amorphous SiO2 with 4.1×10¹⁴ OH/cm², reaction [C2F3O2]* + Ru(tmm)(CO)3 → [C2F3O2]Ru(tmm)(CO)2* + CO (Ru(tmm)(CO)3 = tricarbonyl(trimethylenemethane)ruthenium) at a full inhibitor layer of CF3COOH (bound by CF3COOH + OH* → C2O2F3* + H2O; 3.4 per nm²), surface cell area 1.45 nm² by r²SCAN+rVV10 (remark: not checked against measurements; an unconfirmed saddle; one patch of a glass that a learned potential made; the slab has a lower form) -> transition-state energy (relative to the separated reactants) 1.36 eV, activation barrier (from the adsorbed state) 2.00 eV